Task: estimate the GAM result for SeSnSr3 (No. 221).
Answer: calculated bandgap 0.00 eV

Task: estimate the r²SCAN result for Co4IrTa (No. 216) (under biaxial strain of -0.75% in the (001) plane).
Answer: calculated bandgap 0.00 eV

Q: What does HSE06 give for monoclinic Pt3Si (under biaxial strain of -1.5% in the (001) plane)?
A: The calculated bandgap is 0.00 eV.

Q: What does LDA give for chalcopyrite AlCuSe2 (under biaxial strain of +3% in the (100) plane)?
A: The calculated bandgap is 1.07 eV.
In the lab, unstrained AlCuSe2 (chalcopyrite, I-42d) shows a band gap of 2.7 eV (direct).